Formula & Case & Functional & Remark & Result \\
\hline
amorphous HfO$_2$ with 6.7 OH/nm² & reaction O-H* + butanal → O-(butanal·H)*, slab cell with a surface area of 1.19 nm² & ωB97M-V//r²SCAN+rVV10 & r2SCAN+rVV10 missed its lab check on barriers; one patch of a glass that a learned potential made; other bonds change too & activation barrier from the adsorbed state 0.90 eV; TS energy relative to separated reactants -0.38 eV \\
amorphous SiO$_2$ with a free OH coverage of 1.4 per nm² & ligand transfer O* + PCl3 → O-PCl2* + Cl*, which hands Cl to a top Si atom (originally bonded to 4 O), A = 1.45 nm² per surface cell & RPBE//r²SCAN+rVV10 & not checked against measurements; one patch of a glass that a learned potential made; the site is in a strained three-membered ring; the surface is metastable, as it has a lower form & activation energy from the adsorbed state 1.69 eV; TS energy relative to separated reactants 2.03 eV; reverse activation barrier, E$_a$,rev 2.33 eV; overall barrier (largest rise from any state to a later one) 2.03 eV \\
amorphous Al$_2$O$_3$ with 7.2 OH/nm² & reaction AlMe3 → AlMe2* + Me* (AlMe3 = trimethylaluminium), slab cell with a surface area of 1.11 nm² & r²SCAN+rVV10 & this method missed its lab check on barriers; includes a surface proton's move; one patch of a glass that a learned potential made; other bonds change too; the slab has a lower form & activation barrier from the adsorbed state 0.60 eV \\
2×1-reconstructed Si(001), otherwise Br-terminated & reaction SiH2Cl2(g) → SiHCl2* + H* (dissociative adsorption) at the two atoms of one dimer (bare Si and bare Si), lateral cell area of 2.36 nm² & r²SCAN+rVV10 & this method missed its lab check on barriers & activation energy from the adsorbed state 0.38 eV; transition state energy with respect to the isolated reactants -0.28 eV; barrier for the reverse reaction 1.95 eV; overall energy barrier (largest rise from any state to a later one) 0.38 eV \\
MgCl$_2$(10$\bar{1}$4) slab & ligand transfer Cl* + HCOOH → HCOO* + HCl, which hands HCOO to a top Mg atom (originally bonded to 5 Cl), A = 1.56 nm² per surface cell & ωB97M-V//r²SCAN+rVV10 & r2SCAN+rVV10 missed its lab check on barriers; a lower path may exist & activation energy from the adsorbed state 0.75 eV; TS energy relative to separated reactants -0.31 eV; E$_a$,rev (from the adsorbed products) 0.08 eV; overall energy barrier, desorption included (largest energy rise from any state to any later state) 1.07 eV \\
clean Ru(0001) surface & reaction Ta(NMe2)5 → C10H29N5Ta* + H* (by C-H scission; Ta(NMe2)5 = pentakis(dimethylamido)tantalum), slab cell with a surface area of 1.01 nm² & optB88-vdW//r²SCAN+rVV10 & r2SCAN+rVV10 missed its lab check on barriers & activation barrier from the adsorbed state 0.29 eV; TS energy relative to separated reactants -1.31 eV \\
clean Si(001)-(2×1) surface & reaction SnH4(g) → SnH3* + H* (dissociative adsorption; SnH3 goes to the Ge atom and H to the Si atom) at the two atoms of one dimer (bare Si and bare Ge), lateral cell area of 2.36 nm² & HSE06-D3(BJ)//r²SCAN+rVV10 & r2SCAN+rVV10 missed its lab check on barriers; a barrierless path may exist & activation energy from the adsorbed state 0.08 eV; transition state energy with respect to the isolated reactants -0.75 eV; barrier for the reverse reaction 1.65 eV \\
β-Si$_3$N$_4$(0001) surface terminated with 6.0 Si-H and 6.0 NH groups per nm² & reaction aniline → NHPh* + H* (by N-H scission, opening one of the surface's Si-N bonds), slab cell with a surface area of 1.50 nm² & HSE06-D3(BJ)//r²SCAN+rVV10 & r2SCAN+rVV10 missed its lab check on barriers & activation barrier from the adsorbed state 2.02 eV; TS energy relative to separated reactants 1.27 eV \\
H-passivated Si(001)-(2×1) with a single Sn atom in the closest equivalent top-layer position that has no bond to the reaction site & reaction H* + H* → H2(g) (recombinative desorption) at neighbouring atoms of two dimers in one row (Si-H and Si-H), lateral cell area of 2.36 nm² & rev-vdW-DF2//r²SCAN+rVV10 & r2SCAN+rVV10 missed its lab check on barriers & activation barrier 2.08 eV; activation energy of the reverse reaction starting from the adsorbed products -0.08 eV; overall activation energy, largest rise from any state to a later one, with desorption included 2.24 eV \\
2×1-reconstructed Ge(001), otherwise H-terminated & reaction C2H2(g) → C2H2* (addition to dangling bonds; one C atom bonds to each site) at the two atoms of one dimer (bare Ge and bare Ge), lateral cell area of 2.56 nm² & RPBE//r²SCAN+rVV10 & r2SCAN+rVV10 missed its lab check on barriers & activation energy from the adsorbed state 0.20 eV; transition state energy with respect to the isolated reactants 0.18 eV; barrier for the reverse reaction 1.53 eV \\
bare (110) face of RuO$_2$ & reaction aniline → NHPh* + H* (by N-H scission), slab cell with a surface area of 1.18 nm² & RPBE//r²SCAN+rVV10 & r2SCAN+rVV10 missed its lab check on barriers; its electronic state is in doubt; r2SCAN+rVV10's magnetism here may be an artefact & activation barrier from the adsorbed state 0.39 eV; TS energy relative to separated reactants -0.23 eV \\
Si$_{32}$P$_4$O$_{74}$ model of phosphosilicate glass with one phosphorus atom per eight silicon atoms & reaction P-O + NH3 → P-NH2 + H-O of one molecule with one P-O bond, site-averaged over 3 representative bonds & PBE0-D3(BJ) on r²SCAN+rVV10 geometries & barely checked against measurements; the glass is a bond-switching model; probably about 0.2 eV too low, to judge by coupled cluster on molecules; at some sites a higher saddle may lie on the way; at some sites the H passes by way of another atom; at some sites it includes the molecule's move from another atom, where it may react more easily & energy barrier relative to the most stable pre-reaction complex at the bond 1.96 eV \\
bare Cu(111) & reaction SiMe2(tBu)(NMe2) → SiMe2(tBu)* + NMe2* (SiMe2(tBu)(NMe2) = (tert-butyl)(dimethylamino)dimethylsilane), 0.88 nm² cell & rev-vdW-DF2//r²SCAN+rVV10 & r2SCAN+rVV10 missed its lab check on barriers & activation barrier from the adsorbed state 2.10 eV; TS energy relative to separated reactants 1.42 eV \\
bare (100) face of TiN & reaction HBpin → B(pin)* + H* (HBpin = pinacolborane), slab cell with a surface area of 1.16 nm² & rev-vdW-DF2//r²SCAN+rVV10 & r2SCAN+rVV10 missed its lab check on barriers & activation barrier from the adsorbed state 1.30 eV; TS energy relative to separated reactants -0.15 eV \\
2×1-reconstructed Si(001), otherwise H-terminated & reaction Ge2H6(g) → GeH3* + GeH3* (dissociative adsorption; GeH3 goes to the Si atom and GeH3 to the C atom) at the two atoms of one dimer (bare Si and bare C), lateral cell area of 2.36 nm² & ωB97M-V//r²SCAN+rVV10 & r2SCAN+rVV10 missed its lab check on barriers & activation energy from the adsorbed state 0.61 eV; transition state energy with respect to the isolated reactants 0.18 eV; overall energy barrier (largest rise from any state to a later one) 0.61 eV \\
glassy ZrSiO$_4$ & reaction Si-O + H2O → Si-OH + H-O of one molecule with one Si-O bond, for a representative 1.67 Å bond between the Si under attack (bound to 4 O) and the leaving-group O (bound to 1 Si and 2 Zr, at 126° and 129° to the bond) & rev-vdW-DF2 on r²SCAN+rVV10 geometries & barely checked against measurements; a learned potential made the glass; other bonds change too; probably about 0.2 eV too low, to judge by coupled cluster on molecules; the search is unsure in glasses with a metal; includes the molecule's move from another atom, where it may react more easily; the attacked bond doesn't fully break & energy barrier relative to the most stable pre-reaction complex at the bond 2.10 eV \\